According to LAK on r2SCAN geometries, an O atom (bonded to 3 In and 1 Ga; 3.55 Å from the defect) at an O vacancy holding one H (charge +1; as H on metal; the missing O was bonded to 3 In and 1 Ga; nearest metals Ga at 1.9 Å, In at 2.2 Å, In at 2.4 Å, In at 2.6 Å and Ga at 3.6 Å) in amorphous InGaZnO4 (remark: such values missed their lab check; a learned potential made the glass) has a NQCC C_Q for ¹⁷O of -1.91 MHz.